When titanium on the vanadium site (Ti_{V}) (next to 1 Al, 7 Cr and 6 V) in monoclinic AlCr5V6 [#12] (1 of 12 replaced) is calculated with DFT (PBEsol), the DOS within ~0.4 eV of EF is 0.956 states/eV per atom.

We ran DFT (r2SCAN) on Ti substituting for In (site 2 of 5) in In5GaAs2Sb4 [Cm] (1 in 15) and found that its total spin magnetic moment of the cell is 1 μB and its largest atomic spin magnetic moment is 0.919 μB.

We ran DFT (LDA) on monoclinic AlFeNi4 [#12] (remark: doubtful: it includes the strain energy of another functional's geometry) and found that its E_form is -0.26 eV atom⁻¹.

We ran r2SCAN+rVV10 on the neutral hydrogen interstitial (H_{i}) in cubic RhRuTi2 [#225] (vs. pure elements, 32 atoms/cell) and found that its defect formation energy is 0.23 eV.

We ran DFT (PBEsol) on palladium on the silver site (PdAg) (next to 5 Ag and 7 Au) in monoclinic Ag5Au7 [#12] (1 of 15 replaced) (remark: doubtful) and found that its substitutional energy is -0.11 eV.

We ran hybrid DFT (HSE06) on the neutral carbon interstitial (C_{i}) in tetragonal PV3 [#82] (vs. pure elements, 32 atoms/cell) (remark: doubtful: it includes the strain energy of another functional's geometry) and found that its defect formation energy is 0.92 eV.

When orthorhombic BPd2 [#58] is calculated with mBEEF, the DOS within ~0.4 eV of EF is 0.248 states/eV per atom.

When zinc on the gallium site (ZnGa) (site 3 of 3) in rhombohedral B2Ga3P5 [#160] (1 of 9 replaced) is calculated with DFT (PBEsol) (remark: doubtful), the theoretical largest energy gap near the Fermi level is 0.213 eV.

We ran r2SCAN+rVV10 on a neutral oxygen vacancy defect (VO) (site 4 of 4) in orthorhombic CuLa3O6 [#36] (vs. pure elements, 40 atoms/cell) (remark: doubtful: it includes the strain energy of another functional's geometry) and found that its defect formation energy is 2.28 eV.

We ran DFT (PBEsol) on the (010) surface of monoclinic AgBaBiSe3 [#11] (6.4 Å thick) and found that its theoretical band-gap energy is 1.00 eV.

We ran optB88-vdW on a neutral Ge-on-Si antisite in Sn3Ge7Si2 [C2] (36-atom cell, from the pure elements) (remark: doubtful: it includes the strain energy of another functional's geometry) and found that its defect formation energy is -0.05 eV.

When trigonal Pt5S4Se6 [#164] is calculated with rVV10, the DOS within ~0.4 eV of EF is 0.257 states/eV per atom.

We ran HSE12s on the (010) surface of orthorhombic Al5MnRh6 [#65] (18.9 Å thick) and found that its DOS within ~0.2 eV of EF is 0.177 states/eV per atom, its DOS spin polarization near EF is -2.24 % and its largest atomic spin magnetic moment is 4.391 μB.

When CoPt4Cu7 [P2/m] is calculated with hybrid DFT (HSE06), the net spin moment is 0.24 μ_B/atom.

We ran DFT (r2SCAN) on beryllium on the germanium site (BeGe) in tetragonal GeS2 [#122] (1 of 10 replaced) and found that its substitutional energy is 1.33 eV.

When Sr substituting for Ti in rutile TiO2 [P42/mnm] (1 in 16) is calculated with EV93 (remark: doubtful), the total spin magnetic moment of the cell is 0.002 μB.